PBEsol+DMFT predicts that Ba2VO4 (I4/mmm) has a largest lasting magnetic moment of any d shell in the paramagnetic regime of 0.951 Bohr magnetons and a highest instantaneous on-site magnetic moment of the d electrons of 1.563 Bohr magnetons.
PBEsol+DMFT predicts that Pd_In^{0} (next to 3 Au and 6 Pd) in PdNiAuIn2 (#156) (calculated in a cell of 30 atoms) has a largest lasting magnetic moment of any d shell in the paramagnetic regime of 0.080 Bohr magnetons and a highest instantaneous on-site magnetic moment of the d electrons of 0.973 Bohr magnetons.
PBEsol+DMFT predicts that Ge_Al in CoPt2Al (#139) (1 out of 8) has a largest lasting magnetic moment of any d shell in the paramagnetic regime of 1.553 Bohr magnetons and a highest instantaneous on-site magnetic moment of the d electrons of 1.839 Bohr magnetons.
PBEsol+DMFT predicts that MnCl4 (#15) has a largest lasting magnetic moment of any d shell in the paramagnetic regime of 3.143 Bohr magnetons and a highest instantaneous on-site magnetic moment of the d electrons of 3.360 Bohr magnetons.
PBEsol+DMFT predicts that O_i^{0} in Mg6RhAg2 (#164) (calculated in a cell of 36 atoms) has a largest lasting magnetic moment of any d shell in the paramagnetic regime of 0.039 Bohr magnetons and a highest instantaneous on-site magnetic moment of the d electrons of 0.907 Bohr magnetons.
PBEsol+DMFT predicts that Cd_Mn in H2MnPCO6 (#12) (1 out of 4) has a largest lasting magnetic moment of any d shell in the paramagnetic regime of 4.886 Bohr magnetons and a highest instantaneous on-site magnetic moment of the d electrons of 4.897 Bohr magnetons.
PBEsol+DMFT predicts that F_i^{0} in PdTl2F5 (#123) (calculated in a cell of 32 atoms) has a largest lasting magnetic moment of any d shell in the paramagnetic regime of 0.526 Bohr magnetons and a highest instantaneous on-site magnetic moment of the d electrons of 1.141 Bohr magnetons.
PBEsol+DMFT predicts that Nb_Hf in Hf2TiNi (#123) (1 out of 16) has a largest lasting magnetic moment of any d shell in the paramagnetic regime of 0.199 Bohr magnetons and a highest instantaneous on-site magnetic moment of the d electrons of 1.780 Bohr magnetons.
PBEsol+DMFT gives Mg2RuFeO6 (#146) a largest lasting magnetic moment of any d shell in the paramagnetic regime of 4.591 Bohr magnetons and a highest instantaneous on-site magnetic moment of the d electrons of 4.633 Bohr magnetons.
PBEsol+DMFT predicts that the (110) surface of MnCo5 (#123) (t_film = 5.2 Å) has a largest lasting magnetic moment of any d shell in the paramagnetic regime of 3.812 Bohr magnetons and a highest instantaneous on-site magnetic moment of the d electrons of 3.912 Bohr magnetons.
PBEsol+DMFT gives Ti6Rh7Al16 (#225) a largest lasting magnetic moment of any d shell in the paramagnetic regime of 0.207 Bohr magnetons and a highest instantaneous on-site magnetic moment of the d electrons of 1.651 Bohr magnetons.
PBEsol+DMFT predicts that FeAs2O (#26) has a largest lasting magnetic moment of any d shell in the paramagnetic regime of 3.764 Bohr magnetons and a highest instantaneous on-site magnetic moment of the d electrons of 3.805 Bohr magnetons.
PBEsol+DMFT predicts that L10 NiPt (P4/mmm) has a largest lasting magnetic moment of any d shell in the paramagnetic regime of 0.305 Bohr magnetons and a highest instantaneous on-site magnetic moment of the d electrons of 1.061 Bohr magnetons.
PBEsol+DMFT predicts that a neutral Zn vacancy in Pd2NiZn (Fm-3m) (32-atom cell) has a largest lasting magnetic moment of any d shell in the paramagnetic regime of 0.898 Bohr magnetons and a highest instantaneous on-site magnetic moment of the d electrons of 1.040 Bohr magnetons.
PBEsol+DMFT gives P_O in H2MnOCl2 (#62) (x_P = 12.5%) a largest lasting magnetic moment of any d shell in the paramagnetic regime of 4.872 Bohr magnetons and a highest instantaneous on-site magnetic moment of the d electrons of 4.885 Bohr magnetons.
PBEsol+DMFT gives Ge_Fe in FeIr3 (#221) (1 out of 8) a largest lasting magnetic moment of any d shell in the paramagnetic regime of 1.583 Bohr magnetons and a highest instantaneous on-site magnetic moment of the d electrons of 2.315 Bohr magnetons.